Calculated properties

At the DD-PBE0 on HSE06 geometries level, C on O's site next to La on Hf's site in HfO2 [Pca21] (charge 0, spin 1/2, on the O site with 4 Hf at a mean 2.18 Å, about C1 symmetry, nucleus: Hf with 7 O at 1.99 to 2.61 Å and 1 C at 2.14 Å, 2.14 Å from the atom with the most spin) (remark: the electron may be partly the host's own; the isotropic part lacks core polarization) shows a Hf-177 isotropic HFCC of -17.1 MHz and a ¹⁷⁷Hf anisotropic hyperfine parameter b (A∥ = a + 2b) of 1.01 MHz.